DFT results

| compound | space group | system | theory | remark | migration energy Em along [001] excluding zero-point energy [eV] | activation energy for migration parallel to [001] including r2SCAN zero-point energy [eV] |
|---|---|---|---|---|---|---|
| zirconium disilicide | Cmcm | migration of the He interstitial | RPBE on rescaled r2SCAN geometries | not checked against measurements; reaching this path from the most stable site may cost more | 1.23 | 1.19 |